First-principles data

[DFT-r2SCAN] SrRhV2O8 in No. 164: formation energy = -2.3 eV/atom
[r2SCAN+rVV10] K2AuCl4 in No. 123: formation energy = -1.5 eV/atom
[DFT-r2SCAN] Rh4Pt4Sn in I4/mmm: formation energy = -0.1 eV/atom
[r2SCAN+U] ZnVF5 in No. 14: formation energy = -2.9 eV/atom
[DFT-r2SCAN] LiMgCdF6 in No. 102: formation energy = -2.7 eV/atom
[DFT-r2SCAN] Ca8Pd2Ga in Cm: formation energy = -0.3 eV/atom
[r2SCAN+rVV10] Rb2Y2ZrS6 in No. 12: formation energy = -2.1 eV/atom
[DFT-r2SCAN] Sc12Ni5Sn in No. 71: formation energy = -0.4 eV/atom
[r2SCAN+rVV10] PdGeSe4 in P2/m: formation energy = -0.3 eV/atom
[DFT-r2SCAN] Y3PdGa5 in No. 189: formation energy = -0.8 eV/atom
[DFT-r2SCAN] SrCdB2O5 in No. 15: formation energy = -2.6 eV/atom
[DFT-r2SCAN] BaAg4Al6 in No. 187: formation energy = -0.2 eV/atom
[DFT-r2SCAN] PtZnSb in F-43m: formation energy = -0.5 eV/atom
[DFT-r2SCAN] Ca2LaAg2Al7 in No. 166: formation energy = -0.4 eV/atom
[DFT-r2SCAN] Na2Pd2US4 in No. 12: formation energy = -1.2 eV/atom
[r2SCAN+rVV10] Er7FeI12 in No. 148: formation energy = -1.3 eV/atom
[DFT-r2SCAN] La3Y2Mg3 in No. 71: formation energy = -0.1 eV/atom
[r2SCAN+rVV10] Rb2OsCl4F2 in No. 139: formation energy = -1.9 eV/atom
[DFT-r2SCAN] NaFeNbSe3 in No. 11: formation energy = -0.9 eV/atom
[DFT-r2SCAN] Ho2MgGe2 in No. 127: formation energy = -0.9 eV/atom
[DFT-r2SCAN] Y2B3C in Pmm2: formation energy = -0.5 eV/atom
[DFT-r2SCAN] PtInGa4 in No. 11: formation energy = -0.2 eV/atom
[DFT-r2SCAN] BaMg11Al in C2/m: formation energy = -0.1 eV/atom
[r2SCAN+U] Na4Ni5(PO4)2(P2O7)2 in No. 14: formation energy = -2.2 eV/atom